First-principles data

vdW-DF2 predicts that PdTa4V4 in #8 (remark: doubtful: it includes the strain energy of another functional's geometry) has an energy of mixing from Ta8Pd and V8Pd in the I4/mmm structure of 24.46 meV/atom.